Simulation summary

## Zr3Al2 (1 0 0) (P42/mnm), film thickness 7.6 Å
vdW-DF2 results
electronic DOS in a window of about ±0.2 eV centered on the Fermi energy: 1.323 states/eV per atom

## B2 PtAl (1 1 0) (Pm-3m), film thickness 6.5 Å
DFT (PBEsol) results
electronic DOS in a window of about ±0.2 eV centered on the Fermi energy: 0.420 states/eV per atom

## Nb5V (1 1 0) (C2/m), film thickness 12.2 Å
HISS+SOC results
electronic DOS in a window of about ±0.2 eV centered on the Fermi energy: 0.896 states/eV per atom

## Hf3Cu (P4/mmm), (110) surface, 8.8 Å film
hybrid DFT (HSE06) results
remark: doubtful
electronic DOS in a window of about ±0.2 eV centered on the Fermi energy: 0.891 states/eV per atom

## Sr2Sn2Bi (1 1 0) (Cmmm), film thickness 8.7 Å
hybrid DFT (HSE06) results
electronic DOS in a window of about ±0.2 eV centered on the Fermi energy: 0.473 states/eV per atom

## TaNi2Al3 (1 1 0) (P4/mmm), film thickness 8.1 Å
HISS+SOC results
electronic DOS in a window of about ±0.2 eV centered on the Fermi energy: 0.439 states/eV per atom

## MgNbZn2 (P4/mmm)
DFT (PBEsol) results
electronic DOS in a window of about ±0.2 eV centered on the Fermi energy: 0.318 states/eV per atom
Fermi velocity averaged over the Fermi surface: 5.715 10⁵ m/s
arithmetic mean of the Voigt and Reuss shear moduli: 54.07 GPa
Young's modulus E in the Hill approximation: 137.3 GPa
C11: 181.0 GPa
C12: 51.36 GPa

## Ti4TaAl5 (1 1 0) (P2/m), film thickness 7.7 Å
DFT (PBEsol) results
electronic DOS in a window of about ±0.2 eV centered on the Fermi energy: 0.994 states/eV per atom

## TaZn3 (0001) (P63/mmc), film thickness 15.5 Å
DFT (r2SCAN) results
electronic DOS in a window of about ±0.2 eV centered on the Fermi energy: 0.471 states/eV per atom

## MnRu2As (1 1 0) (Fm-3m), film thickness 8.4 Å
DFT (PBEsol) results
electronic DOS in a window of about ±0.2 eV centered on the Fermi energy: 0.550 states/eV per atom
electron spin polarization in an energy window around EF: 30.58 %
maximum local spin moment: 3.733 μB

## Mn (P63/mmc)
hybrid DFT (HSE06) results
electronic DOS in a window of about ±0.2 eV centered on the Fermi energy: 0.671 states/eV per atom

## Sc3C (R-3m), (11-20) surface, 8.2 Å film
HISS results
electronic DOS in a window of about ±0.2 eV centered on the Fermi energy: 0.576 states/eV per atom

## GaAl2PAs2 (1 0 0) (Immm), film thickness 7.2 Å
vdW-DF-cx results
electronic DOS in a window of about ±0.2 eV centered on the Fermi energy: 0.280 states/eV per atom

## Ba6CaMg (1 0 0) (I4/mmm), film thickness 12.7 Å
HSE12s results
electronic DOS in a window of about ±0.2 eV centered on the Fermi energy: 1.296 states/eV per atom

## HfZrAuAg (1 1 0) (P4mm), film thickness 4.9 Å
hybrid DFT (HSE06) results
electronic DOS in a window of about ±0.2 eV centered on the Fermi energy: 0.706 states/eV per atom

## TaMo3S4Se4 (Pm), freestanding sheet, 1-layer-thick film
rev-vdW-DF2 results
electronic DOS in a window of about ±0.2 eV centered on the Fermi energy: 0.300 states/eV per atom